First-principles data

Within r2SCAN, KPb2 [P63/mmc] is found to have an elastic constant (C11) of 44.9 GPa, an elastic constant (C12) of 17.5 GPa, an elastic constant (C13) of 15.2 GPa, an elastic constant (C33) of 44.5 GPa and an elastic constant (C44) of 10.2 GPa.